DFT results

With r²SCAN+SOC, we obtain for Pt8Ge(100) (I4/mmm, no. 139) (film 8.3 angstroms in thickness) an average DOS within approximately ±0.2 eV of the Fermi level of 1.197 states/eV per atom.
Calculations on a (010) slab of CrIrNi (approximately 8 Å thick, indexed in the ordered unit cell, with W on the outermost Cr sites) with DFT (LDA) yield an average DOS within approximately ±0.2 eV of the Fermi level of 0.745 states/eV per atom.
Calculations on YIn6(100) (P4/nbm, no. 125) (film 9.8 angstroms in thickness) with DFT-HSE06 yield an average DOS within approximately ±0.2 eV of the Fermi level of 0.409 states/eV per atom.
Calculations on CaYPt4In2 (P-6m2, no. 187) with DFT-PBEsol yield an average DOS within approximately ±0.2 eV of the Fermi level of 0.435 states/eV per atom, a Voigt–Reuss–Hill shear modulus of 40.21 GPa, a VRH-averaged elastic modulus E of 108.6 GPa, a C11 of 185.2 GPa, a C12 of 118.2 GPa and a C13 of 82.12 GPa.
Calculations on a (0001) slab of Rh2Pd3 (roughly 11 Å in thickness, a {111} face of the cubic parent, outermost rhodium substituted with ruthenium) with DFT (LDA) yield an average DOS within approximately ±0.2 eV of the Fermi level of 1.501 states/eV per atom.
Calculations on hcp Ba with TM yield an average DOS within approximately ±0.2 eV of the Fermi level of 1.615 states/eV per atom and a Fermi-surface average of vF of 2.670 10⁵ m/s.
Calculations on the (100) surface of UBiTe (P4/nmm) (10.9 Å film) with DFT-HSE06 yield an average DOS within approximately ±0.2 eV of the Fermi level of 0.261 states/eV per atom, a spin polarization near the Fermi level of 58.17 % and a maximum atom-resolved spin moment of 2.666 Bohr magnetons.
With r²SCAN+SOC, we obtain for TaPd3 (Pmmn) an average DOS within approximately ±0.2 eV of the Fermi level of 0.482 states/eV per atom.